{"compound": "Cs2TiSn3O9", "space_group": "P63/m", "method": "r2SCANh", "net magnetic moment [μB/atom]": 0.0}
{"compound": "Al(OH)3", "space_group": "P31m", "method": "r2SCAN+rVV10", "net magnetic moment [μB/atom]": 0.0}
{"compound": "Cu2IrO3", "space_group": "C2/m, #12", "method": "r2SCAN+rVV10", "net magnetic moment [μB/atom]": 0.2}
{"compound": "InIr2Te4", "space_group": "C2/m, #12", "method": "r2SCAN+rVV10", "net magnetic moment [μB/atom]": 0.0}
{"compound": "Cs3Sn2Br7", "space_group": "I4/mmm, #139", "method": "HSEsol", "net magnetic moment [μB/atom]": 0.0}
{"compound": "K2Li2Mg3H10", "space_group": "I4/mmm, #139", "method": "PBEsol", "net magnetic moment [μB/atom]": 0.0}
{"compound": "Sr2YTaO6", "space_group": "R-3, #148", "method": "r2SCAN", "net magnetic moment [μB/atom]": 0.0}
{"compound": "Cs4Tc6S13", "space_group": "C2/c, #15", "method": "r2SCAN+rVV10", "net magnetic moment [μB/atom]": 0.0}